Simulation summary

According to rev-vdW-DF2, Rb4AuICl2 (space group P2/m, No. 10) has a direction-averaged hole mass mh (harmonic mean) of 1.906 m₀.
According to optB88-vdW, Ca4TaNbN6 (space group C2) has a direction-averaged hole mass mh (harmonic mean) of 0.636 m₀.